DFT results

According to band alignment (HSE06, as a correction to r2SCAN), double perovskite Ca$_2$GaO$_6$Ta(001) (against: GaN) (remark: from the mean of two faces 2.0 eV apart; about 1.2 eV more on a face of like energy) has a lower of the electron and hole barriers from GaN (HSE06, most stable facet) of 0.28 eV.
At the r2SCANh level, trigonal GaMg$_7$N$_{16}$NaZn$_{15}$ in No. 156 shows a density of 5.57 g/cm3.
According to HSE06, monoclinic Ca$_4$Cd$_3$Hf$_8$O$_{24}$Zn in No. 6 has a calculated band gap of 5.0 eV.
According to the study of a defect (r2SCAN+rVV10, against HSE06's band edges), a hydrogen interstitial (H$_{\mathrm{i}}$) in orthorhombic Be$_2$HgTe$_3$ in No. 44 has an energy of formation of the defect with the Fermi energy at the gap centre, in the growth limit that favours it of 1.58 eV.
According to r2SCAN, monoclinic Ag$_2$AsNi$_2$O$_6$ in No. 12 has a calculated band gap of 0.0 eV.
According to r2SCAN, orthorhombic BaCoN in No. 62 has an average volume per atom of 21 Å^3/atom.
According to r2SCAN, the (100) surface of WRe in Amm2 (slab: large) has a r2SCAN E$_{ad}$(H$_2$O) of -1.01 eV, a r2SCAN E$_{ad}$(NH$_3$) of -1.33 eV and a H$_2$O adsorption energy minus NH$_3$ adsorption energy with the r2SCAN meta-GGA functional of 0.32 eV.
At the r2SCAN level, rhombohedral Ac$_4$F$_3$Sb$_3$ in No. 166 shows a density of 7.75 g/cm3, an energy above the lowest-energy combination of other phases of 99 meV atom⁻¹ and a cohesive energy per atom of 5.08 eV per atom.
At the r2SCAN level, monoclinic La$_2$MgO$_6$Sn in No. 14 shows a density of 6.61 g/cm3, an energy above the lowest-energy combination of other phases of -13 meV atom⁻¹ and a cohesive energy per atom of 6.06 eV per atom.
At the r2SCAN level, BaSnN2 in P4/nmm shows a total magnetic moment per atom of 0.0 Bohr magnetons per atom.
At the r2SCAN level, orthorhombic Ga$_2$GeLi$_2$O$_8$Ti(012) in No. 17 shows a surface formation energy of 1.4 J/m^2.
According to r2SCAN, tetragonal HfInRh$_2$(100) in No. 139 has a surface formation energy of 1.9 J/m^2.
Measurements on Al2F2O4Si (Pnma) find a Young's modulus of 300 GPa (topaz). According to r2SCAN, orthorhombic Al$_2$F$_2$O$_4$Si in No. 62 has an elastic shear modulus of 116 GPa and an E of 282 GPa.
At the r2SCAN level, the (001) surface of KNb2O5 in Pnma shows an IP of 2.4 eV.
At the r2SCAN level, a hydrogen interstitial (H$_{\mathrm{i}}$) in cubic BiInSn$_6$Te$_8$ in No. 225 shows a H binding energy (one added atom) of -1.15 eV, a lattice volume expansion due to a single hydrogen interstitial of 29.0 Å3 and a change in total magnetic moment of the cell on adding one H atom of 0.00 μB.
At the r2SCAN level, hexagonal BCaNi$_4$(11$\bar{2}$3) in No. 191 (spin-paired calculation) shows a surface formation energy of 2.0 J/m^2.